MS0 gives the (001) face of HfPdAu₂ (Pmmn) (thickness t = 20.0 Å) (remark: doubtful: it includes the strain energy of another functional's geometry) a surface energy σ of 1.50 J/m^2. HSE12s gives Sb substituting for Pt in Pt2Si (I4/mmm) (25% Sb) a DOS near EF (about ±0.4 eV) of 0.324 states/eV per atom. PBEsol gives the (10-10) surface of GdPdSb (P63mc) (3.9 Å film) a surface energy σ of 1.30 J/m^2. optB86b-vdW gives Pd substituting for Ru in B2 RuAl (Pm-3m) (1 in 16) a DOS near EF (about ±0.4 eV) of 0.725 states/eV per atom. MACE-MPA-0 (machine-learned potential) gives a neutral lanthanum-on-gold antisite defect (La(Au)) in Ca₃LaAu₄ (Im3̄m) (vs. pure elements, 32 atoms/cell) an E_form of 2.53 eV. HSE06 predicts that Ga substituting for Te in Cs2TeO3 (P3) (1 in 6) (remark: doubtful: it includes the strain energy of another functional's geometry) has a ΔE_sub of 1.92 eV. HISS gives Rb substituting for Sr in SrCu2O2 (I41/amd) (1 in 6) a theoretical maximum gap around the Fermi energy of 2.551 eV, a theoretical gap between the highest occupied and lowest unoccupied levels of 0.881 eV, a net μ_spin per cell of 1 μB and a maximum local spin moment of 0.213 μB. Measurements on SrCu2O2 (I41/amd) find a band gap of 3.2 eV (p-type). HISS predicts that the (001) face of Ca₂SiO₄ (calcium orthosilicate) (C2/c) (thickness t = 5.9 Å) has a theoretical band gap of 6.18 eV. HSE06 predicts that CaAuAs (P6₃mc) (remark: doubtful: it includes the strain energy of another functional's geometry) has a formation energy from the elements of -0.94 eV atom⁻¹. r2SCAN gives the neutral aluminum self-interstitial (Alᵢ) in Zr₃AlO (Cmcm) (cell size N_atoms = 30) a maximum host-atom displacement of 0.749 Å. PBEsol gives the (100) face of BaScSn (P4/nmm) (thickness t = 5.0 Å) a work function Φ of 2.56 eV. r2SCAN gives a neutral carbon vacancy (V(C)) (site 3 of 3) in Ti₃Mo₂Al₂C₃ (R3m) (cell size N_atoms = 40) a DOS near EF (about ±0.4 eV) of 0.486 states/eV per atom.